Calculated properties

Task: estimate the TASK result for interstitial H near the interface of amorphous Al2O3 on SnO(001) (4.9 Å into the amorphous Al2O3 from interface 2, bonded to 1 O at charge +1, bonded to 2 Al at charge -1) (remark: one site in one model; one charge is only metastable; the same calculation in HSE06 missed its lab check).
Answer: defect transition level (+1/0) above E_V of SnO 1.37 eV